Simulation summary

Q: What does r2SCAN+rVV10 give for NbOBr$_2$ (space group C2)?
A: The bulk over shear modulus is 1.42, the longitudinal sound speed is 3.61 km/s, the transverse sound speed is 2.18 km/s, the mean sound speed is 2.41 km/s, the Debye temperature is 253 K and the minimum lattice thermal conductivity is 0.55 W/(m K).

Q: What does DFT (r2SCAN) give for Ni$_8$RhS$_8$ (space group Fm$\bar{3}$m) (remark: metallic, and in good metals electrons carry most of the heat)?
A: The bulk over shear modulus is 2.42, the longitudinal sound speed is 5.93 km/s, the transverse sound speed is 3.06 km/s, the mean sound speed is 3.43 km/s, the Debye temperature is 416 K and the minimum lattice thermal conductivity is 1.1 W/(m K).

Task: estimate the DFT (r2SCAN) result for La$_2$Si$_3$O$_9$ (space group C2/m).
Answer: bulk over shear modulus 2.03, longitudinal sound speed 7.24 km/s, transverse sound speed 3.95 km/s, mean sound speed 4.40 km/s, Debye temperature 586 K and minimum lattice thermal conductivity 1.7 W/(m K)

Task: estimate the DFT (r2SCAN) result for Ti$_5$VPt$_2$ (space group P$\bar{4}$m2) (remark: metallic, and in good metals electrons carry most of the heat).
Answer: bulk over shear modulus 2.12, longitudinal sound speed 5.40 km/s, transverse sound speed 2.91 km/s, mean sound speed 3.25 km/s, Debye temperature 387 K and minimum lattice thermal conductivity 1.0 W/(m K)

Task: estimate the DFT (r2SCAN) result for BaPdTeO$_6$ (space group P312).
Answer: bulk over shear modulus 2.43, longitudinal sound speed 5.25 km/s, transverse sound speed 2.71 km/s, mean sound speed 3.03 km/s, Debye temperature 363 K and minimum lattice thermal conductivity 0.96 W/(m K)

Task: estimate the DFT (r2SCAN) result for LaLuO3 (space group Pnma).
Answer: bulk over shear modulus 2.07, longitudinal sound speed 5.57 km/s, transverse sound speed 3.02 km/s, mean sound speed 3.37 km/s, Debye temperature 410 K and minimum lattice thermal conductivity 1.1 W/(m K)

Task: estimate the r2SCAN+U result for Ti$_5$O$_9$ (space group P1).
Answer: bulk over shear modulus 2.25, longitudinal sound speed 8.49 km/s, transverse sound speed 4.48 km/s, mean sound speed 5.01 km/s, Debye temperature 677 K and minimum lattice thermal conductivity 2.0 W/(m K)

Task: estimate the r2SCAN+rVV10 result for Cs$_4$U(SCN)$_8$ (space group P4/n).
Answer: bulk over shear modulus 2.32, longitudinal sound speed 2.46 km/s, transverse sound speed 1.29 km/s, mean sound speed 1.44 km/s, Debye temperature 144 K and minimum lattice thermal conductivity 0.32 W/(m K)

Task: estimate the DFT (r2SCAN) result for La2CoNi2 (space group Immm) (remark: metallic, and in good metals electrons carry most of the heat).
Answer: bulk over shear modulus 5.31, longitudinal sound speed 3.40 km/s, transverse sound speed 1.32 km/s, mean sound speed 1.50 km/s, Debye temperature 165 K and minimum lattice thermal conductivity 0.46 W/(m K)

Q: What does DFT (r2SCAN) give for Sc$_4$PdZnAl$_2$ (space group R$\bar{3}$m) (remark: metallic, and in good metals electrons carry most of the heat)?
A: The bulk over shear modulus is 2.07, the longitudinal sound speed is 5.72 km/s, the transverse sound speed is 3.10 km/s, the mean sound speed is 3.46 km/s, the Debye temperature is 387 K and the minimum lattice thermal conductivity is 0.93 W/(m K).

Task: estimate the DFT (r2SCAN) result for ScCoIrSn (space group F$\bar{4}$3m) (remark: metallic, and in good metals electrons carry most of the heat).
Answer: bulk over shear modulus 2.14, longitudinal sound speed 4.94 km/s, transverse sound speed 2.65 km/s, mean sound speed 2.96 km/s, Debye temperature 349 K and minimum lattice thermal conductivity 0.90 W/(m K)

Q: What does r2SCAN+rVV10 give for C$_7$H$_7$NO$_5$U (space group P$\bar{1}$)?
A: The bulk over shear modulus is 1.72, the longitudinal sound speed is 3.19 km/s, the transverse sound speed is 1.82 km/s, the mean sound speed is 2.03 km/s, the Debye temperature is 278 K and the minimum lattice thermal conductivity is 0.81 W/(m K).

Q: What does DFT (r2SCAN) give for NaBaB$_5$O$_9$ (space group P2$_1$/c)?
A: The bulk over shear modulus is 1.47, the longitudinal sound speed is 4.65 km/s, the transverse sound speed is 2.78 km/s, the mean sound speed is 3.08 km/s, the Debye temperature is 403 K and the minimum lattice thermal conductivity is 1.1 W/(m K).

Q: What does DFT (r2SCAN) give for MgIrPdZn (space group F$\bar{4}$3m) (remark: metallic, and in good metals electrons carry most of the heat)?
A: The bulk over shear modulus is 2.29, the longitudinal sound speed is 4.77 km/s, the transverse sound speed is 2.50 km/s, the mean sound speed is 2.80 km/s, the Debye temperature is 343 K and the minimum lattice thermal conductivity is 0.92 W/(m K).

Task: estimate the r2SCAN+rVV10 result for La$_5$GaSe$_8$ (space group I$\bar{4}$).
Answer: bulk over shear modulus 2.09, longitudinal sound speed 4.07 km/s, transverse sound speed 2.20 km/s, mean sound speed 2.46 km/s, Debye temperature 245 K and minimum lattice thermal conductivity 0.53 W/(m K)

Task: estimate the DFT (r2SCAN) result for YBiO$_4$ (space group P2/c).
Answer: bulk over shear modulus 3.15, longitudinal sound speed 5.00 km/s, transverse sound speed 2.36 km/s, mean sound speed 2.66 km/s, Debye temperature 336 K and minimum lattice thermal conductivity 0.97 W/(m K)

Q: What does r2SCAN+U give for CuMgMn$_3$O$_8$ (space group Cm)?
A: The bulk over shear modulus is 2.40, the longitudinal sound speed is 6.78 km/s, the transverse sound speed is 3.51 km/s, the mean sound speed is 3.93 km/s, the Debye temperature is 530 K and the minimum lattice thermal conductivity is 1.6 W/(m K).

Task: estimate the DFT (r2SCAN) result for AgZn$_3$Al (space group Cm) (remark: metallic, and in good metals electrons carry most of the heat).
Answer: bulk over shear modulus 3.42, longitudinal sound speed 4.24 km/s, transverse sound speed 1.94 km/s, mean sound speed 2.19 km/s, Debye temperature 264 K and minimum lattice thermal conductivity 0.74 W/(m K)

Q: What does r2SCAN+rVV10 give for Ag$_2$Te$_2$S (space group C2/m) (remark: metallic, and in good metals electrons carry most of the heat)?
A: The bulk over shear modulus is 6.82, the longitudinal sound speed is 3.16 km/s, the transverse sound speed is 1.11 km/s, the mean sound speed is 1.26 km/s, the Debye temperature is 125 K and the minimum lattice thermal conductivity is 0.33 W/(m K).

Q: What does r2SCAN+rVV10 give for Ca2ZnSbAs (space group P21/m)?
A: The bulk over shear modulus is 2.26, the longitudinal sound speed is 3.75 km/s, the transverse sound speed is 1.98 km/s, the mean sound speed is 2.21 km/s, the Debye temperature is 219 K and the minimum lattice thermal conductivity is 0.47 W/(m K).

Q: What does r2SCAN+rVV10 give for Sr$_3$Y$_3$ScTe$_8$ (space group R$\bar{3}$m) (remark: metallic, and in good metals electrons carry most of the heat)?
A: The bulk over shear modulus is 1.68, the longitudinal sound speed is 3.90 km/s, the transverse sound speed is 2.25 km/s, the mean sound speed is 2.49 km/s, the Debye temperature is 230 K and the minimum lattice thermal conductivity is 0.45 W/(m K).

Q: What does DFT (r2SCAN) give for TaRh$_2$Pd (space group P4/mmm) (remark: metallic, and in good metals electrons carry most of the heat)?
A: The bulk over shear modulus is 2.07, the longitudinal sound speed is 5.60 km/s, the transverse sound speed is 3.03 km/s, the mean sound speed is 3.38 km/s, the Debye temperature is 412 K and the minimum lattice thermal conductivity is 1.1 W/(m K).

Task: estimate the DFT (r2SCAN) result for Ti$_5$PdZn$_4$ (space group Pmmm) (remark: metallic, and in good metals electrons carry most of the heat).
Answer: bulk over shear modulus 2.04, longitudinal sound speed 5.57 km/s, transverse sound speed 3.03 km/s, mean sound speed 3.38 km/s, Debye temperature 405 K and minimum lattice thermal conductivity 1.0 W/(m K)

Q: What does DFT (r2SCAN) give for HfMoSi (space group Pnma) (remark: metallic, and in good metals electrons carry most of the heat)?
A: The bulk over shear modulus is 1.74, the longitudinal sound speed is 5.85 km/s, the transverse sound speed is 3.34 km/s, the mean sound speed is 3.71 km/s, the Debye temperature is 434 K and the minimum lattice thermal conductivity is 1.1 W/(m K).

Q: What does DFT (r2SCAN) give for Ba$_5$In$_4$ (space group C2/m) (remark: metallic, and in good metals electrons carry most of the heat)?
A: The bulk over shear modulus is 2.03, the longitudinal sound speed is 2.58 km/s, the transverse sound speed is 1.41 km/s, the mean sound speed is 1.57 km/s, the Debye temperature is 135 K and the minimum lattice thermal conductivity is 0.25 W/(m K).

Q: What does DFT (r2SCAN) give for Nb4FeCo (space group I422) (remark: metallic, and in good metals electrons carry most of the heat)?
A: The bulk over shear modulus is 3.41, the longitudinal sound speed is 5.43 km/s, the transverse sound speed is 2.49 km/s, the mean sound speed is 2.81 km/s, the Debye temperature is 334 K and the minimum lattice thermal conductivity is 0.92 W/(m K).

Q: What does r2SCAN+rVV10 give for Y$_5$Sb$_4$S (space group I4/m) (remark: metallic, and in good metals electrons carry most of the heat)?
A: The bulk over shear modulus is 1.58, the longitudinal sound speed is 4.75 km/s, the transverse sound speed is 2.78 km/s, the mean sound speed is 3.09 km/s, the Debye temperature is 303 K and the minimum lattice thermal conductivity is 0.63 W/(m K).

Task: estimate the DFT (r2SCAN) result for SnGe(PO4)2 (space group C2/m).
Answer: bulk over shear modulus 1.63, longitudinal sound speed 6.08 km/s, transverse sound speed 3.53 km/s, mean sound speed 3.92 km/s, Debye temperature 507 K and minimum lattice thermal conductivity 1.4 W/(m K)

Experimentally, MoO3 (Pnma) has a Debye temperature of 340 K (calorimetric, specific heat).
Q: What does DFT (r2SCAN) give for beta′-MoO3 (space group P21/c)?
A: The bulk over shear modulus is 0.80, the longitudinal sound speed is 4.50 km/s, the transverse sound speed is 3.08 km/s, the mean sound speed is 3.35 km/s, the Debye temperature is 420 K and the minimum lattice thermal conductivity is 1.1 W/(m K).

Task: estimate the DFT (r2SCAN) result for NaInS$_2$ (space group R$\bar{3}$m).
Answer: bulk over shear modulus 1.61, longitudinal sound speed 4.93 km/s, transverse sound speed 2.87 km/s, mean sound speed 3.19 km/s, Debye temperature 344 K and minimum lattice thermal conductivity 0.78 W/(m K)

Q: What does DFT (r2SCAN) give for La2RuPN (space group P4/nmm) (remark: metallic, and in good metals electrons carry most of the heat)?
A: The bulk over shear modulus is 1.92, the longitudinal sound speed is 4.90 km/s, the transverse sound speed is 2.72 km/s, the mean sound speed is 3.03 km/s, the Debye temperature is 332 K and the minimum lattice thermal conductivity is 0.78 W/(m K).

Q: What does r2SCAN+rVV10 give for InTi$_4$Se$_8$ (space group R$\bar{3}$m) (remark: metallic, and in good metals electrons carry most of the heat)?
A: The bulk over shear modulus is 1.20, the longitudinal sound speed is 3.72 km/s, the transverse sound speed is 2.34 km/s, the mean sound speed is 2.57 km/s, the Debye temperature is 266 K and the minimum lattice thermal conductivity is 0.56 W/(m K).